Simulation summary

crystal; case; method; remark; result
NO adlayer on the Al-terminated γ-TiAl(110) surface; periodic surface cell of 1.37 square nanometres; optB88-vdW//rev-vdW-DF2; not checked against measurements; "mean energy of adsorption per adsorbed species at 0.7 nm⁻² (more negative = stronger binding, zero = unbound) -3.94 eV; mean energy of adsorption per adsorbed species at 2.9 nm⁻² (more negative = stronger binding, zero = unbound) -3.70 eV"
C2H4/Rh(111); periodic surface cell of 1.01 square nanometres; rev-vdW-DF2; -; "mean energy of adsorption per adsorbed species at 1.0 nm⁻² (more negative = stronger binding, zero = unbound) -1.26 eV; mean energy of adsorption per adsorbed species at 2.0 nm⁻² (more negative = stronger binding, zero = unbound) -1.23 eV; mean energy of adsorption per adsorbed species at 3.0 nm⁻² (more negative = stronger binding, zero = unbound) -1.20 eV; mean energy of adsorption per adsorbed species at 4.0 nm⁻² (more negative = stronger binding, zero = unbound) -1.18 eV; mean energy of adsorption per adsorbed species at 5.0 nm⁻² (more negative = stronger binding, zero = unbound) -1.13 eV; mean energy of adsorption per adsorbed species at 6.0 nm⁻² (more negative = stronger binding, zero = unbound) -0.99 eV"